compound & symmetry & functional & remark & top optical phonon [cm-1] \\
\hline
GaKSe₂ & C2/c & PET-OMat-S (machine-learned potential) & without LO-TO splitting & 270 \\
Cu₂Au₈Mn & C2/m & PET-OMat-S (machine-learned potential) & without LO-TO splitting & 174 \\
PtSrO₃ & R3̄ & PBEsol & without LO-TO splitting & 658 \\
AgAuSr & Pnma & PBEsol & without LO-TO splitting & 142 \\
Zn₄Ag₃Pt & P4/mmm & PBEsol & without LO-TO splitting & 198 \\
Pd2Au3Sn2 & C2/m & PBEsol & without LO-TO splitting & 186 \\
Au3In4Sb2 & Immm & PBEsol & without LO-TO splitting & 141 \\
Cu7Al3 & C2/m & PBEsol & without LO-TO splitting & 326 \\
Ni₃La₂Ge & P6̄m2 & PBEsol & without LO-TO splitting & 250 \\
NiCoFe₃ & R3m & PET-OMat-S (machine-learned potential) & not the ground state; without LO-TO splitting & 292 \\
Zn₂CdSSe₂ & I4̄m2 & Stillinger-Weber (force field) & without LO-TO splitting & 424 \\
CuAuSrSi₂ & I4̄m2 & PBEsol & without LO-TO splitting & 366 \\
ZnPt₂Sc & P4/mmm & PET-OMAD-S (machine-learned potential) & without LO-TO splitting & 290 \\
PtFeSc₂ & P4/mmm & PBEsol & without LO-TO splitting & 347 \\
Ga₆Ni₅ & Immm & SevenNet-0 (machine-learned potential) & without LO-TO splitting & 248 \\
ordered GeSe₀.₅Te₀.₅ & R3m & MACE-MPA-0 (machine-learned potential) & without LO-TO splitting & 174 \\
GaCuZr & P6̄m2 & PBEsol & without LO-TO splitting & 256 \\
GaInZrSc & P4mm & PET-MAD-S 1.6 (machine-learned potential) & without LO-TO splitting & 223 \\
InY₅Se₄ & I4/m & PBEsol & without LO-TO splitting & 216 \\
PdPt₃S₈ & R3̄m & PET-MAD-S 1.6+D3(BJ) (machine-learned potential) & without LO-TO splitting & 353 \\
AlRuVTa & F4̄3m & PET-OMat-S (machine-learned potential) & without LO-TO splitting & 314 \\
MnFeSi & P-62m & r2SCAN & without LO-TO splitting & 420 \\
Al₄AgYGe₂ & R3̄m & SevenNet-0 (machine-learned potential) & without LO-TO splitting & 281 \\
Hf2AgCu & P4mm & PBEsol & without LO-TO splitting & 173 \\
Sn2Si3C2Ge3 & I-4m2 & PBEsol & without LO-TO splitting & 570 \\
Ni₂PtFe₄Mn & Cm & PBEsol & without LO-TO splitting & 305 \\
AuCu4 & Immm & EAM (force field) & without LO-TO splitting & 244 \\
InFe₂Hf₃ & P4/mmm & PBEsol & without LO-TO splitting & 241 \\
InSbSeTe2 & R-3m & SevenNet-l3i5+D3(BJ) (machine-learned potential) & without LO-TO splitting & 173 \\
Ti₆C₃O₂ & C2/m & PBEsol & without LO-TO splitting & 726 \\
Sc5MnCu4 & P4/mmm & PBEsol & without LO-TO splitting & 241 \\
GaAuCa & Imm2 & PET-OMat-S (machine-learned potential) & without LO-TO splitting & 192 \\